Compound  Symmetry  Case  Method  Remark  Surface energy [J/m²]
Mn5Ir  P-62m  (10-10) surface plane, 11.3 Å thick  HSE06 hybrid DFT  doubtful: it includes the strain energy of another functional's geometry  2.93
FeF2  C2/m  (110) surface, 12.0 Å film  DFT (PBEsol)  not the ground state  0.30
Ti5Ni6Al  Immm  (0 0 1) surface plane, 6.0 Å thick  r2SCAN meta-GGA  -  1.94
BaPtAuBiSb  P21/m  (100) surface, 9.8 Å film  HSE12s+SOC  doubtful: it includes the strain energy of another functional's geometry  0.55
La3CrAl3Ge2  P-62m  (10-10) surface plane, 12.4 Å thick  r2SCAN meta-GGA  -  1.06
CaTi2WO8  C2/m  (1 0 0) surface plane, 10.5 Å thick  MACE-MPA-0 (machine-learned potential)  -  0.49
RaPo3  P4/mbm  (1 0 0) surface plane, 12.3 Å thick  r2SCAN+SOC  doubtful: it includes the strain energy of another functional's geometry  0.26
antifluorite Rb2O  -  (1 1 0) surface plane, 14.2 Å thick  r2SCAN meta-GGA  -  0.30
NiCu4Al5  P4/mmm  (1 0 1) surface plane, 11.6 Å thick  mBEEF  doubtful: it includes the strain energy of another functional's geometry  1.56
Cs2AgCl7  I4/mmm  (010) surface, 15.1 Å film  mBEEF  doubtful: it includes the strain energy of another functional's geometry  0.13
ordered Sn0.5Ge0.25Si0.25O2  Imm2  (0 1 0) surface plane, 9.7 Å thick  HSE06 hybrid DFT  -  1.01
BiSO3F  P21/m  (0 1 0) surface plane, 10.6 Å thick  DFT (PBEsol)  -  0.28